Simulation summary

DFT (r2SCAN) predicts that the (As_N–B_Ga) defect complex in wurtzite GaN (net charge 0 e) has a q_Bader(Ga) averaged over 2 atoms 3.6 Å from the defect center of 1.61 e and a q_Bader(Ga) averaged over 2 atoms 3.8 Å from the defect center of 1.60 e.